Simulation summary

Crystal & Space group & Theory & ρ [g/cm3] & Energy relative to the most stable decomposition products [meV atom⁻¹] & Cohesion energy [eV/atom] \\
\hline
CuIn3Sb2Te2 & Cmm2 & r2SCAN+rVV10 & 5.82 & 26 & 3.06 \\